First-principles data

CaLaIrZn in Amm2, -2.25% uniaxial strain along [001]
functional: DFT-HSE06
theoretical band gap: 0.00 eV

K2LiAlH6 in Fm-3m
functional: LAK
theoretical band gap: 3.34 eV

C10H10Cl2HgN6O2 in P-1, no. 2
functional: rVV10
theoretical band gap: 2.22 eV

C4H9N5 in C2/c, no. 15, -1% biaxial strain in the (001) plane
functional: r2SCAN+D3(BJ)
theoretical band gap: 5.61 eV